Simulation summary

Q: What does PET-MAD-S 1.6 (machine-learned potential) give for ordered InP0.4Sb0.6 (Imm2, no. 44)?
A: The shear modulus (VRH average) is 23.71 GPa, the modulus of elasticity (Hill average) is 61.42 GPa, the isotropic Poisson ratio (VRH) is 0.295, the Vickers hardness HV from an empirical formula is 3.581 GPa, the longitudinal sound velocity vl (polycrystalline) is 3.893 km s⁻¹ and the transverse sound velocity vt of the polycrystalline aggregate is 2.099 km s⁻¹.

Task: estimate the PET-OMAD-S (machine-learned potential) result for Ti2Zr4N3 (Cm, no. 8).
Answer: shear modulus (VRH average) 99.23 GPa, modulus of elasticity (Hill average) 249.1 GPa, isotropic Poisson ratio (VRH) 0.255, longitudinal sound velocity vl (polycrystalline) 6.826 km s⁻¹, transverse sound velocity vt of the polycrystalline aggregate 3.913 km s⁻¹ and Debye temperature (elastic) 533.0 K

Q: What does PET-MAD-S 1.6+D3(BJ) (machine-learned potential) give for ordered Ga0.875Al0.125As0.875P0.125 (R3m, no. 160)?
A: The shear modulus (VRH average) is 41.89 GPa, the modulus of elasticity (Hill average) is 104.3 GPa, the c11 is 131.5 GPa, the c12 is 40.30 GPa, the c13 is 31.89 GPa and the c33 is 141.0 GPa.

Task: estimate the GGA-PBEsol result for CuAu-type CuGaSe2.
Answer: shear modulus (VRH average) 29.38 GPa, modulus of elasticity (Hill average) 77.36 GPa, c11 114.8 GPa, c12 37.30 GPa, c13 58.34 GPa and c33 94.31 GPa